First-principles data

| Formula | Space group | Case | Theory | Calculated minimum direct band gap [eV] |
|---|---|---|---|---|
| monoclinic HfSSe | C2/m | isolated sheet, 3-layer-thick film | PBE+D3(BJ) | 0.701 |